Computed values

Co8Fe (space group I4/mmm, tetragonal), (100)-oriented surface, t_film = 7.4 Å | DFT-HSE06 (remark: doubtful: it includes the strain energy of another functional's geometry) | surface energy γ: 2.5 J/m2
MgO4Zn3 (space group I4/mmm, tetragonal), (100)-oriented surface, t_film = 10.6 Å | PBEsol+D3(BJ) (remark: doubtful: it includes the strain energy of another functional's geometry) | surface energy γ: 1.3 J/m2
Pd4AgO8 (space group C2/m), (110) surface, 15.6 Å film | DFT-PBEsol | surface energy γ: 0.9 J/m2
Al8Ru (space group I4/mmm, tetragonal), (101)-oriented surface, t_film = 14.2 Å | DFT-HSE06 (remark: doubtful: it includes the strain energy of another functional's geometry) | surface energy γ: 1.2 J/m2
HfNi2Te3 (space group C2/m, monoclinic), (110)-oriented surface, t_film = 11.2 Å | optPBE-vdW (remark: doubtful: it includes the strain energy of another functional's geometry) | surface energy γ: 0.6 J/m2
HfPd4Zn5 (space group P4/mmm, tetragonal), (101)-oriented surface, t_film = 9.1 Å | r2SCAN+SOC (remark: doubtful: it includes the strain energy of another functional's geometry) | surface energy γ: 1.7 J/m2
Ag4Au3 (space group Immm, orthorhombic), (010)-oriented surface, t_film = 4.1 Å | EAM (force field) | surface energy γ: 1.0 J/m2
AuSc4Se3 (space group P2/c, monoclinic), (010)-oriented surface, t_film = 7.7 Å | DFT-HSE06 (remark: doubtful: it includes the strain energy of another functional's geometry) | surface energy γ: 1.3 J/m2
Ti2TaNi (space group P4/mmm), (110) surface, 6.3 Å film | MACE-MPA-0 (machine-learned potential) | surface energy γ: 1.9 J/m2
Fe3Mn3Ni4 (space group P4/mmm, tetragonal), (110)-oriented surface, t_film = 6.9 Å | DFT-PBEsol | surface energy γ: 2.9 J/m2
Ba2HPPd (space group P2_1/m, monoclinic), (100)-oriented surface, t_film = 13.0 Å | DFT (LDA) (remark: doubtful: it includes the strain energy of another functional's geometry) | surface energy γ: 0.3 J/m2
PoTi (space group P6_3/mmc, hexagonal), (10-10)-oriented surface, t_film = 6.4 Å | r2SCAN+SOC (remark: doubtful: it includes the strain energy of another functional's geometry) | surface energy γ: 0.0 J/m2
Zn4SSe3 (space group Cm), (010) surface, 5.9 Å film | BEEF-vdW (remark: doubtful: it includes the strain energy of another functional's geometry) | surface energy γ: 0.4 J/m2
CuNi8 (space group I4/mmm, tetragonal), (110)-oriented surface, t_film = 5.2 Å | DFT-PBEsol | surface energy γ: 2.7 J/m2
rhombohedral FOSm, (0001)-oriented surface, t_film = 12.8 Å | SevenNet-l3i5 (machine-learned potential) | surface energy γ: 1.0 J/m2
LiRuSiTa (space group F-43m, cubic), (110)-oriented surface, t_film = 6.4 Å | vdW-DF-cx (remark: doubtful: it includes the strain energy of another functional's geometry) | surface energy γ: 2.6 J/m2